Calculated properties

* amorphous InGaZnO_x (In/Ga/Zn molar ratio 1/1/4), O atom (bonded to 1 In and 3 Zn; 2.87 Å from the defect) at interstitial H (charge -1; as a hydroxyl; nearest metals In at 2.5 Å, Zn at 2.7 Å, Zn at 2.7 Å, Zn at 2.7 Å and Zn at 2.7 Å): LAK on r2SCAN geometries (remark: such values missed their lab check; a learned potential made the glass; metals trap two of the electrons, and in HSE06 such forms are almost never as stable as charge +1; includes a lasting rearrangement of the glass) C_Q(¹⁷O) -3.33 MHz
* amorphous InGaZnO_x (In/Ga/Zn molar ratio 2/1/1), O atom (bonded to 2 In and 1 Zn; to 3 In and 1 Zn without the defect; 3.07 Å from the defect) at an O vacancy holding two H (charge 0; as two H on metals; the missing O was bonded to 4 In; nearest metals In at 1.9 Å, In at 2.4 Å, In at 2.6 Å, In at 3.5 Å and In at 3.6 Å): HSE06 on r2SCAN geometries (remark: such values missed their lab check; a learned potential made the glass; includes a lasting rearrangement of the glass; the sign means little, as η is near 1) C_Q(¹⁷O) -2.93 MHz